## Si2ON2 (disilicon dinitride oxide) in Cmc2_1, Si-site Mn (MnSi)
DD-RSH-CAM results
remark: this charge state isn't settled
r_min(Mn–O), charge state q = +3: 1.74 angstrom
displacement of Mn from the lattice site in charge state +3: 0.31 angstrom
r_min(Mn–O), charge state q = +1: 1.67 angstrom
displacement of Mn from the lattice site in charge state +1: 0.06 angstrom
r_min(Mn–O), charge state q = 0: 1.77 angstrom
displacement of Mn from the lattice site in charge state 0: 0.13 angstrom

## wurtzite ZnO in P63mc, interstitial Mn
HSE results
remark: this charge state isn't settled
r_min(Mn–O), charge state q = +3: 1.91 angstrom
r_min(Mn–O), charge state q = +2: 1.95 angstrom

## baddeleyite (zirconium(IV) oxide), Mn interstitial (Mn_i)
HSE results
r_min(Mn–O), charge state q = -1: 1.92 angstrom

## ZnInGaO4 (IGZO) in R3m, Zn-site Mn (MnZn)
DD-RSH-CAM results
r_min(Mn–O), charge state q = +3: 1.72 angstrom
displacement of Mn from the lattice site in charge state +3: 0.08 angstrom
r_min(Mn–O), charge state q = +2: 1.82 angstrom
displacement of Mn from the lattice site in charge state +2: 0.20 angstrom
r_min(Mn–O), charge state q = +1: 1.90 angstrom
displacement of Mn from the lattice site in charge state +1: 0.18 angstrom

## monoclinic hafnium(IV) oxide, Hf-site Mn (MnHf)
r²SCAN results
r_min(Mn–O), charge state q = +1: 1.86 angstrom
displacement of Mn from the lattice site in charge state +1: 0.31 angstrom

## MgO (magnesium monoxide), Mn interstitial (Mn_i)
HSE results
remark: the guest may have taken a host atom's site
r_min(Mn–O), charge state q = +4: 1.81 angstrom

## bixbyite O₃Y₂, substitutional Mn impurity at the Y site, substitutional site 8a, coordination number 6 with O ligands, mean bond length at the site 2.28 Å
DD-RSH-CAM results
remark: this charge state isn't settled
r_min(Mn–O), charge state q = +4: 1.80 angstrom
displacement of Mn from the lattice site in charge state +4: 0.41 angstrom
r_min(Mn–O), charge state q = +1: 1.99 angstrom
displacement of Mn from the lattice site in charge state +1: 0.00 angstrom
r_min(Mn–O), charge state q = 0: 2.01 angstrom
displacement of Mn from the lattice site in charge state 0: 0.00 angstrom

## alpha-Ga2O3 in R-3c, Mn on Ga's site
DD-RSH-CAM results
r_min(Mn–O), charge state q = +1: 1.88 angstrom
displacement of Mn from the lattice site in charge state +1: 0.13 angstrom
r_min(Mn–O), charge state q = 0: 1.89 angstrom
displacement of Mn from the lattice site in charge state 0: 0.04 angstrom
r_min(Mn–O), charge state q = -1: 2.04 angstrom
displacement of Mn from the lattice site in charge state -1: 0.12 angstrom

## c-diindium trioxide, Mn interstitial (Mn_i)
DD-RSH-CAM results
remark: this charge state isn't settled
r_min(Mn–O), charge state q = +5: 1.88 angstrom
r_min(Mn–O), charge state q = +3: 1.89 angstrom
r_min(Mn–O), charge state q = +2: 2.12 angstrom

## rutile tin(IV) oxide, Mn interstitial (Mn_i)
r²SCAN results
r_min(Mn–O), charge state q = +4: 1.84 angstrom
r_min(Mn–O), charge state q = +3: 1.84 angstrom
r_min(Mn–O), charge state q = +2: 1.95 angstrom

## sapphire (aluminum(III) oxide), Al-site Mn (MnAl)
DD-RSH-CAM results
remark: this charge state isn't settled
r_min(Mn–O), charge state q = +4: 1.83 angstrom
displacement of Mn from the lattice site in charge state +4: 0.14 angstrom
r_min(Mn–O), charge state q = +1: 1.86 angstrom
displacement of Mn from the lattice site in charge state +1: 0.08 angstrom
r_min(Mn–O), charge state q = 0: 1.89 angstrom
displacement of Mn from the lattice site in charge state 0: 0.01 angstrom